{"formula": "amorphous Zn75Sn25 oxide", "xc": "r²SCAN", "remark": "a learned potential made the glass", "static relative permittivity": 13.0}
{"formula": "non-crystalline C-H (48 at.% H, balance C, density 2.288 g/cm³)", "xc": "r2SCAN+rVV10", "remark": "a learned potential made the glass", "tensile modulus [GPa]": 301, "average coordination number Z": 3.78, "mean bond distance [angstrom]": 1.500, "energy of formation from the elements [eV per atom]": 0.190, "mean normal stress (positive in compression) [GPa]": 28}
{"formula": "non-crystalline AlHfSiOxNy (Al:Hf:Si = 59:26:15, O:N = 68:32)", "xc": "r2SCAN with HSE06's shift", "remark": "a learned potential made the glass", "theoretical Tauc gap [eV]": 4.54, "n (λ = 633 nm)": 1.958}
{"formula": "amorphous Hf80Ta20 oxide", "xc": "r²SCAN", "remark": "a learned potential made the glass", "static relative permittivity": 18.9}